DFT results

MACE-MPA-0 (machine-learned potential) predicts that cubic Mn3S4 (space group Fd-3m, no. 227) (+1.2% biaxial strain in the (111) plane) has an atomic volume of 17.4 Å3/atom.
DFT-PBE predicts that Fe3PdN (space group Pm-3m) has an atomic volume of 11.6 Å3/atom.